Simulation summary

crystal & symmetry & case & functional & remark & result \\
\hline
CaFeSn$_{3}$ & #107 & - & SCAN+rVV10 & - & density of states within about 0.2 eV of the Fermi level 0.516 states/eV per atom; spin polarisation near the Fermi level -33.13 %; largest spin moment on one atom 1.914 μB \\
Mg2CoBr6 & P-31m & - & rev-vdW-DF2 & doubtful: the gap is so narrow that the bands may be inverted & electron effective mass 3.40 electron masses \\
Sr$_{2}$MgRh$_{4}$As$_{3}$ & #21 & Au incorporated on the Rh sublattice (site 2 of 3), 1-in-12 replacement & TM & - & density of states within about 0.4 eV of the Fermi level 0.590 states/eV per atom \\
Mg2Cu3P & P63/mmc & - & PET-OMat-S (machine-learned potential) & - & volume 14.3 Å³ per atom \\